Calculated properties

DFT-HSE06 predicts that CdAg<sub>2</sub>SiSe<sub>4</sub> [#121] (+1% uniaxial strain along [001]) has an average transverse strain of -0.384 %.

PET-OMat-S (machine-learned potential) gives HfTaMg2 [P4/mmm] an arithmetic mean of the Voigt and Reuss shear moduli of 34.73 GPa, a Young's modulus E in the Hill approximation of 91.35 GPa, a C<sub>11</sub> of 118.7 GPa, a C<sub>12</sub> of 85.42 GPa, a C<sub>13</sub> of 62.12 GPa and a C<sub>33</sub> of 97.62 GPa.

r2SCAN+D3(BJ)-ATM gives Bi<sub>2</sub>RbNaO<sub>4</sub> [#5] an average ε<sub>∞</sub> of 3.686 and an orientationally averaged refractive index in the long-wavelength limit of 1.920.

DFT (LDA) gives Rb<sub>2</sub>TeO<sub>4</sub> [#121] a lowest zone-center optical phonon frequency (negative if imaginary) of 48.01 cm^-1, an average ε<sub>∞</sub> of 2.190, an orientationally averaged refractive index in the long-wavelength limit of 1.480 and a birefringence Δn (n<sub>e</sub> − n<sub>o</sub>) of -0.010.

rev-vdW-DF2 predicts that ZrTi3 [Cmcm] has an electronic density of states near the Fermi level (within about 0.2 eV) of 1.265 states/eV per atom.

DFT-PBEsol predicts that SnBa<sub>3</sub>O<sub>4</sub> [#139] (remark: without LO-TO splitting) has an ω<sub>max</sub>(Γ) of 487 cm^-1.

DFT-PBEsol predicts that Co2GaGe [Fm-3m] (+4.5% biaxial strain in the (001) plane) (remark: without LO-TO splitting) has an ω<sub>max</sub>(Γ) of 224 cm^-1.

DFT-PBEsol gives CdMg<sub>2</sub>O<sub>3</sub> [#164] (remark: doubtful) a lattice contribution to the c-axis thermal conductivity at 300 K of 7.185 W m⁻¹ K⁻¹.